Computed values

Task: estimate the transition-state theory on optB88-vdW//r2SCAN+rVV10 (no better than guessing on published processes) result for the initial uptake of bis(ethylbenzene)molybdenum with no inhibitor on bare Mo(110) vs. a-TiO2 (4.1 OH/nm²) (precursor supplied at 10 Pa) (remark: r2SCAN+rVV10 missed its lab check on sticking probabilities; first steps on ideal surfaces, not a film's selectivity; one patch of a glass that a learned potential made; this approach missed its lab check on selectivity; uptake on Mo(110) may be too high; uptake on TiO2 may be too low).
Answer: log10 of the relative uptake rate on Mo(110) versus TiO2 at 150 °C 0.0

Task: estimate the ωB97M-V/SMD//B3LYP-D4 result for the aqueous cleavage of the Si-O bond of Si(OSiH3)2(NH2)-OSiH3 (a cluster model of silicon oxynitride) by HF2⁻ (3 further explicit waters, etchant at 1 mol/L, associative path) (remark: this method missed its lab check).
Answer: free energy of the pre-reaction complex with respect to the isolated reactants at 25 °C 42.5 kJ mol⁻¹, G_rel of the 1st intermediate (adduct, T = 25 °C, referenced to separated reactants) -24.3 kJ mol⁻¹, free energy of the second transition state (formation of the Si–F bond) relative to the isolated reactants at 25 °C 4.9 kJ mol⁻¹, relative Gibbs energy of the adduct INT2 (25 °C, separated reactants as zero) -43.0 kJ mol⁻¹, Gibbs free energy of TS3 (Si-O bond cleavage) relative to the separated reactants at 25 °C 30.7 kJ mol⁻¹ and relative Gibbs energy of the post-reaction complex (25 °C, separated reactants as zero) -16.8 kJ mol⁻¹